Simulation summary

CuIn3Y4 (P4/mmm)
functional: r2SCAN
orbital-resolved DOS at E_F for Y 4d (eV⁻¹ per Y atom): 0.86
orbital-resolved DOS at E_F for Cu 3d (eV⁻¹ per Cu atom): 0.15
orbital-resolved DOS at E_F for In 5s (eV⁻¹ per In atom): 0.037
orbital-resolved DOS at E_F for In 5p (eV⁻¹ per In atom): 0.26

GaInLa2Ni4 (P-3m1)
functional: r2SCAN
orbital-resolved DOS at E_F for Ga 4p (eV⁻¹ per Ga atom): 0.58

AlMo2V2 (C2/m)
functional: r2SCAN
orbital-resolved DOS at E_F for V 3d (eV⁻¹ per V atom): 0.81
orbital-resolved DOS at E_F for Mo 4d (eV⁻¹ per Mo atom): 0.36
orbital-resolved DOS at E_F for Al 3p (eV⁻¹ per Al atom): 0.19

Ga4Mg3Pd2 (C2/m)
functional: r2SCAN
orbital-resolved DOS at E_F for Pd 4d (eV⁻¹ per Pd atom): 0.14
orbital-resolved DOS at E_F for Ga 4s (eV⁻¹ per Ga atom): 0.082
orbital-resolved DOS at E_F for Ga 4p (eV⁻¹ per Ga atom): 0.28

Co2GeS4 (Fd-3m)
functional: r2SCAN
orbital-resolved DOS at E_F for Co 3d (eV⁻¹ per Co atom): 0.62
orbital-resolved DOS at E_F for Ge 4s (eV⁻¹ per Ge atom): 0.063
orbital-resolved DOS at E_F for Ge 4p (eV⁻¹ per Ge atom): 0.11
orbital-resolved DOS at E_F for S 3p (eV⁻¹ per S atom): 0.24

Ta5W (C2/m)
functional: r2SCAN
orbital-resolved DOS at E_F for Ta 5d (eV⁻¹ per Ta atom): 0.91
orbital-resolved DOS at E_F for W 5d (eV⁻¹ per W atom): 0.66

CaGa3Ni (Cmcm)
functional: r2SCAN
orbital-resolved DOS at E_F for Ca 3d (eV⁻¹ per Ca atom): 0.23
orbital-resolved DOS at E_F for Ni 3d (eV⁻¹ per Ni atom): 0.37
orbital-resolved DOS at E_F for Ga 4s (eV⁻¹ per Ga atom): 0.032
orbital-resolved DOS at E_F for Ga 4p (eV⁻¹ per Ga atom): 0.21

Ti5Mo2Rh (Pbam)
functional: r2SCAN
orbital-resolved DOS at E_F for Ti 3d (eV⁻¹ per Ti atom): 0.83
orbital-resolved DOS at E_F for Mo 4d (eV⁻¹ per Mo atom): 0.41
orbital-resolved DOS at E_F for Rh 4d (eV⁻¹ per Rh atom): 0.17